DFT results

Compound & Symmetry & System & Functional & Remark & Result & expt. \\
\hline
oxygen-bridged silicon dimer terminated by NC– (left) and –F (right) at a strain of +1.5% & - & - & VASP (PBE, half hole) & - & N(1s) core-electron binding energy shift -1.15 eV; ΔBE(Si 2p, right atom) 1.74 eV & - \\
orthorhombic F$_8$SbTl(010) surface & Cmmm & - & band alignment in G0W0 (on r2SCAN's bands) & - & quasiparticle ionisation energy (IE) from G_0W_0 13.03 eV; G0W0 electron affinity of the most stable surface 6.29 eV & - \\
cubic AsCuMg & F$\bar{4}$3m & - & r2SCAN & - & net spin moment 0.00 μ_B/atom & - \\
SrRh2Ge2 & I4/mmm & - & r2SCAN & - & computed bandgap energy 0.00 eV & - \\
trigonal Ag$_2$BaS$_2$ & P$\bar{3}$m1 & element: Ag, temperature: 600, vacancies: 0 & PET-MAD corrected by r2SCAN+rVV10, by classical dynamics & - & Ag diffusion activation energy E$_a$ (pristine crystal, MD with a DFT-corrected MLIP) 0.23 eV & - \\
orthorhombic SbSc$_2$Sr & Cmcm & - & r2SCAN+rVV10 & the magnetic order is undecided & net spin moment 0.20 μ_B/atom & - \\
hexagonal CuNbTe$_2$ & P6$_3$mc & - & r2SCAN+rVV10 & - & mass per unit volume 7.46 g/cm3; E$_{compound}$ − E$_{competing}$ phases 85 meV atom⁻¹; cohesive energy E$_c$ 4.30 eV per atom & - \\
SrSc2O4 & Fd-3m & - & r2SCAN & - & mass per unit volume 4.05 g/cm3; cohesive energy E$_c$ 6.62 eV per atom & SrSc2O4 (Pnma): density = 4.59 g/cm³ \\
orthorhombic BaYCuPo$_{3}$ & Cmcm & - & r2SCAN+rVV10 & - & lowest formation energy of an A$_B$ + B$_A$ antisite defect pair 1.80 eV & - \\
orthorhombic K$_2$O$_6$PV & P2$_1$2$_1$2 & - & r2SCAN & - & computed bandgap energy 3.38 eV & - \\
orthorhombic Ge$_2$IrTh(105) surface & Immm & - & r2SCAN & on (105), nearest to Ir and Th & E$_{FS}$(CH$_4$ dissociation, adjacent fragments, r²SCAN) 0.64 eV & - \\
orthorhombic CaNiSi$_2$(131) surface & Cmcm & nonmagnetic calculation & r2SCAN & - & workfunction 3.86 eV & - \\
hexagonal rhodium monoboride & P$\bar{6}$m2 & H interstitial & r2SCAN & - & binding energy for single-H insertion -1.21 eV; ΔV$_{rel}$(H_i) 3.3 Å3; change in the cell's net magnetic moment due to a single hydrogen interstitial 0.00 Bohr magnetons & - \\
orthorhombic LaPd$_2$Y & Amm2 & - & PBEsol & - & ΔE$_f$ -0.82 eV per atom & - \\
+0.5%-strained Ru/Co$_3$/Cu$_1$ heterostructure & - & - & Quantum ESPRESSO (ultrasoft) & - & φ 4.66 eV & - \\
orthorhombic RhScSi(101) surface & Pnma & - & r2SCAN & - & workfunction 3.39 eV & - \\
BaRuGe & Cmcm & - & r2SCAN & - & mass per unit volume 5.54 g/cm3; E$_{compound}$ − E$_{competing}$ phases 16 meV atom⁻¹; cohesive energy E$_c$ 4.57 eV per atom; D(E$_F$) 0.38 per eV per atom & - \\
ScMg3 & Amm2 & - & r2SCAN & - & net spin moment 0.00 μ_B/atom & - \\
hexagonal AcB$_2$Rh$_3$ & P6/mmm & - & r2SCAN & - & net spin moment 0.00 μ_B/atom & - \\
rhombohedral CaPd$_3$ & R$\bar{3}$m & - & r2SCAN & - & net spin moment 0.00 μ_B/atom & - \\
Si: the Si(001) surface with 1 C, 2 O and 3 H added, structure 01ff58 & - & - & our DFT code (PBEsol) & - & ΔE vs. initial structure -0.32 eV & - \\
CuAlO$_2$ doped to 10^19.3 cm⁻³ with magnesium, grown at 500 °C in 10^−1 bar of hydrogen with anion and copper shares of 0.62 and 1 respectively, and subsequently annealed at 410 °C & - & - & HSE06 defect energies in mass-action equilibrium & hydrogen from H2 or its compound with the anion, whichever gives it the lower chemical potential; an upper limit & log₁₀ of the concentration of compensating charges in cm⁻³ 12 & - \\
Y2BrF5 & P-3 & - & r2SCAN & - & average volume per atom 14.8 Å³/atom & - \\
beta-gallium selenide & - & - & HSE06+D3 & - & ΔE$_f$ -0.67 eV per atom & GaSe (phase not stated): formation enthalpy = -38 kcal/mol (298 K) \\